First-principles data

MnCo4Pd (P2/m) was studied in SevenNet-l3i5 (machine-learned potential) (remark: without LO-TO splitting), where its maximum zone-center phonon frequency (no LO-TO splitting) equals 302 cm-1.

A Li atom occupying a Ga lattice site (LiGa) (next to 6 Ga and 6 Ta) in Ta$_{3}$MoGa$_{2}$C$_{2}$ (P3m1, No. 156) (1 out of 8) was studied in DFT-r2SCAN, where its a equals 3.099 Å, its length of lattice vector c equals 13.44 Å, its average nearest-neighbor distance at the 12-coordinate dopant site equals 2.967 Å and its atomic volume change ΔΩ/Ω$_{0}$ equals 0.069 %.